Simulation summary

a-HfO2 with a crystalline Zr3HfN4 metal gate, with 2 O/nm² at the interface
functional: DFT (r2SCAN)
remark: a learned potential made the glass; this method failed its lab check
EWF: 3.894 eV

a-HfO2 with a crystalline CuMo metal gate
functional: DFT (r2SCAN)
remark: a learned potential made the glass; this method failed its lab check
EWF: 4.019 eV

a-SiO2 with an Al3Pt metal gate
functional: DFT (r2SCAN)
remark: a learned potential made the glass
EWF: 4.103 eV
work function of the metal surface exposed by separating the interface: 4.263 eV
work per unit area to separate the interface without relaxation: 0.870 J m-2

a-SiO2 with a Sr3Tc metal gate
functional: DFT (r2SCAN)
remark: a learned potential made the glass
EWF: 2.840 eV
work function of the metal surface exposed by separating the interface: 2.506 eV

a-HfO2 with a Ni3In metal gate
functional: DFT (r2SCAN)
remark: a learned potential made the glass; this method failed a lab check: effective work function on HfO₂
EWF: 4.161 eV

crystalline NbRe on amorphous HfO2 with 4.5 O/nm² between them
functional: DFT (r2SCAN)
remark: a learned potential made the glass; this method failed its lab check
EWF: 4.199 eV

a-Al2O3 with a largely disordered TiTl metal gate, with 4.5 O/nm² at the interface
functional: DFT (r2SCAN)
remark: a learned potential made the glass; this method failed its lab check
EWF: 4.211 eV

a-HfSiO4 with a crystalline PtW metal gate
functional: DFT (r2SCAN)
remark: a learned potential made the glass; this method failed its lab check
EWF: 4.946 eV

a-HfO2 with a MgZn metal gate
functional: DFT (r2SCAN)
remark: a learned potential made the glass; this method failed a lab check: effective work function on HfO₂
EWF: 3.261 eV

a-ZrO2 with a Nb3Al metal gate
functional: DFT (r2SCAN)
remark: a learned potential made the glass; this method failed a lab check: effective work function on HfO₂
EWF: 3.771 eV

a-ZrO2 with a crystalline NbTaC2 metal gate, with 2 O/nm² at the interface
functional: DFT (r2SCAN)
remark: a learned potential made the glass; this method failed its lab check
EWF: 4.569 eV

a-ZrO2 with an InPb metal gate
functional: DFT (r2SCAN)
remark: a learned potential made the glass; this method failed a lab check: effective work function on HfO₂
EWF: 4.030 eV

a-SiO2 with a Nb3Tl metal gate
functional: DFT (r2SCAN)
remark: a learned potential made the glass
EWF: 4.038 eV
work function of the metal surface exposed by separating the interface: 4.071 eV
work per unit area to separate the interface without relaxation: 0.737 J m-2

IrPb on amorphous Al2O3
functional: DFT (r2SCAN)
remark: a learned potential made the glass; this method failed a lab check: effective work function on HfO₂
EWF: 4.094 eV

a-HfO2 with a crystalline HfZrC2 metal gate, with 2 O/nm² at the interface
functional: DFT (r2SCAN)
remark: a learned potential made the glass; this method failed its lab check
EWF: 3.416 eV

crystalline V3ScN4 on amorphous HfO2 with 7 O/nm² between them
functional: DFT (r2SCAN)
remark: a learned potential made the glass; this method failed its lab check
EWF: 3.874 eV

a-ZrO2 with a Zr3Co metal gate
functional: DFT (r2SCAN)
remark: a learned potential made the glass; this method failed a lab check: effective work function on HfO₂
EWF: 3.681 eV

a-Al2O3 with a crystalline ZrAlC2 metal gate, with 7 O/nm² at the interface
functional: DFT (r2SCAN)
remark: a learned potential made the glass; this method failed its lab check
EWF: 4.748 eV

a-SiO2 with a W3Cr metal gate
functional: DFT (r2SCAN)
remark: a learned potential made the glass
EWF: 4.196 eV
work function of the metal surface exposed by separating the interface: 4.281 eV

crystalline HfZrC2 on amorphous Al2O3 with 4.5 O/nm² between them
functional: DFT (r2SCAN)
remark: a learned potential made the glass; this method failed its lab check
EWF: 3.959 eV

largely disordered Y on amorphous ZrO2
functional: DFT (r2SCAN)
remark: a learned potential made the glass; this method failed its lab check
EWF: 3.340 eV

a-ZrO2 with a crystalline HfTaC2 metal gate, with 4.5 O/nm² at the interface
functional: DFT (r2SCAN)
remark: a learned potential made the glass; this method failed its lab check
EWF: 3.453 eV

a-HfO2 with a largely disordered MgV metal gate
functional: DFT (r2SCAN)
remark: a learned potential made the glass; this method failed its lab check
EWF: 3.406 eV

W3Hf on amorphous Al2O3
functional: DFT (r2SCAN)
remark: a learned potential made the glass; this method failed a lab check: effective work function on HfO₂
EWF: 3.778 eV